Crystal  System  Functional  Remark  Result
low-density non-crystalline InGaZnO₄ (mass density 5.53 g/cm³)  O atom (bonded to 2 Ga and 2 Zn at 1.86 to 2.29 Å), defect-free, melt-quenched sample 3  r2SCAN with semicore states  such values missed their lab check; a learned potential made the glass  ¹⁷O quadrupole coupling C_Q (eQV_zz/h) -2.29 MHz
amorphous InGaZnO_x (In/Ga/Zn molar ratio 1/3/2)  O atom (bonded to 1 In, 1 Ga and 1 Zn at 1.83 to 2.13 Å), defect-free, melt-quenched sample 7  LAK on r2SCAN geometries  such values missed their lab check; a learned potential made the glass  ¹⁷O quadrupole coupling C_Q (eQV_zz/h) 4.34 MHz
Ga₂O₃ in the amorphous state  O atom (bonded to 3 Ga; 3.25 Å from the defect) at an O vacancy (charge 0; the missing O was bonded to 3 Ga; nearest metals Ga at 1.6 Å, Ga at 1.6 Å, Ga at 1.9 Å, Ga at 3.4 Å and Ga at 3.5 Å)  LAK on r2SCAN geometries  such values missed their lab check; a learned potential made the glass  ¹⁷O quadrupole coupling C_Q (eQV_zz/h) 4.93 MHz
non-crystalline Ga-Zn oxide of metal composition Ga:Zn = 5:1  O atom (bonded to 3 Ga; 2.12 Å from the defect) at an O vacancy (charge +2; the missing O was bonded to 2 Ga and 1 Zn; nearest metals Ga at 2.0 Å, Zn at 2.4 Å, Ga at 2.9 Å, Ga at 3.0 Å and Ga at 3.1 Å)  r2SCAN  such values missed their lab check; a learned potential made the glass; includes a lasting rearrangement of the glass  ¹⁷O quadrupole coupling C_Q (eQV_zz/h) 4.82 MHz; EFG asymmetry parameter η 0.33
amorphous InGaZnO_x (In/Ga/Zn molar ratio 3/1/1)  O atom (of a hydroxyl; neighbours Zn at 2.12 Å (which has 4 O), In at 2.22 Å (6 O), In at 2.23 Å (5 O); H at 0.975 Å; 0.97 Å from the defect) at interstitial H (charge +1; as a hydroxyl; nearest metals In at 2.5 Å, Zn at 2.6 Å, In at 2.8 Å, In at 2.8 Å and Zn at 2.8 Å)  LAK on r2SCAN geometries  such values missed their lab check; a learned potential made the glass; includes a lasting rearrangement of the glass  ¹⁷O quadrupole coupling C_Q (eQV_zz/h) -6.34 MHz; EFG asymmetry parameter η 0.20
amorphous In-Ga-Zn oxide (In:Ga:Zn = 1:1:4)  O atom (bonded to 1 In and 3 Zn at 1.91 to 2.25 Å), defect-free, quenched sample 2  r2SCAN with semicore states  such values missed their lab check; a learned potential made the glass; the sign means little, as η is near 1  ¹⁷O quadrupole coupling C_Q (eQV_zz/h) 0.84 MHz
amorphous In-Ga-Zn oxide (In:Ga:Zn = 2:1:1)  O atom (bonded to 2 Ga and 1 Zn; 2.90 Å from the defect) at an O vacancy (charge 0; the missing O was bonded to 2 In and 2 Zn; nearest metals Zn at 1.6 Å, Zn at 1.9 Å, In at 2.1 Å, In at 2.5 Å and Ga at 3.4 Å)  r2SCAN  such values missed their lab check; a learned potential made the glass  ¹⁷O quadrupole coupling C_Q (eQV_zz/h) 4.14 MHz; EFG asymmetry parameter η 0.79
amorphous InGaZnO_x (In/Ga/Zn molar ratio 4/1/1)  O atom (bonded to 2 In and 1 Ga; 2.44 Å from the defect) at an O vacancy holding two H (charge 0; as two H on metals; the missing O was bonded to 2 In, 1 Ga and 1 Zn; nearest metals Ga at 2.0 Å, In at 2.4 Å, Zn at 2.4 Å, In at 2.5 Å and In at 3.2 Å)  HSE06 on r2SCAN geometries  such values missed their lab check; a learned potential made the glass  ¹⁷O quadrupole coupling C_Q (eQV_zz/h) 6.14 MHz